DFT results

compound & symmetry & system & functional & result \\
\hline
hexagonal InAlO3 & P6_3/mmc & +1% biaxial strain in the (0001) plane & MACE-MPA-0 (machine-learned potential) & energy relative to the unstrained cell 2.100 meV/atom; mean in-plane stress, positive in tension 2.935 GPa \\
CaF2-type NiSi2 & - & -1.5% uniaxial strain along [110] & MACE-MPA-0 (machine-learned potential) & energy relative to the unstrained cell 1.353 meV/atom; uniaxial stress, positive in tension -2.135 GPa \\
tetragonal KGdCr2O6 & P4/mmm & -4.5% biaxial strain in the (001) plane, other dimensions held & PET-OMat-S (machine-learned potential) & energy relative to the unstrained cell 54.76 meV/atom; mean in-plane stress, positive in tension -19.51 GPa \\
hexagonal LuAuGe & P6_3mc & +1.5% uniaxial strain along [11-20] & PBEsol+D3(BJ) & energy relative to the unstrained cell 1.634 meV/atom; uniaxial stress, positive in tension 1.980 GPa \\
Fe2SSe & - & sheet, +3% uniaxial strain along a shortest lattice vector, other dimensions held & DFT-PBE & energy relative to the unstrained cell 7.277 meV/atom; uniaxial stress, positive in tension 2.314 N/m \\
monoclinic ordered VTa0.5Nb0.5O4 & C2/m & +3% uniaxial strain along [100] & MACE-MPA-0 (machine-learned potential) & energy relative to the unstrained cell 3.793 meV/atom; uniaxial stress, positive in tension 3.580 GPa \\
paraelectric SnPS3 & - & +0.75% biaxial strain in the (001) plane & PET-OMat-S (machine-learned potential) & energy relative to the unstrained cell 0.304 meV/atom; mean in-plane stress, positive in tension 0.251 GPa \\
orthorhombic Sr3SnTi2O9 & Cmmm & +2.4% biaxial strain in the (001) plane & DFT-PBEsol & energy relative to the unstrained cell 14.68 meV/atom; mean in-plane stress, positive in tension 7.809 GPa \\
orthorhombic Nb4Zn3Al6Si3 & Pmm2 & +1% biaxial strain in the (010) plane & MACE-MPA-0 (machine-learned potential) & energy relative to the unstrained cell 2.130 meV/atom; mean in-plane stress, positive in tension 2.241 GPa \\
monoclinic CdIn2SnSb4 & Cm & +0.75% biaxial strain in the (001) plane & PET-OMAD-S (machine-learned potential) & energy relative to the unstrained cell 0.888 meV/atom; mean in-plane stress, positive in tension 0.530 GPa \\
rhombohedral InGaO3 & R32 & -1.5% biaxial strain in the (10-10) plane & PET-OMAD-S (machine-learned potential) & energy relative to the unstrained cell 4.152 meV/atom; mean in-plane stress, positive in tension -4.089 GPa \\
orthorhombic CdSbSnBr & Pmmn & +1.5% uniaxial strain along [010], other dimensions held & SevenNet-l3i5 (machine-learned potential) & energy relative to the unstrained cell 1.013 meV/atom; uniaxial stress, positive in tension 0.710 GPa \\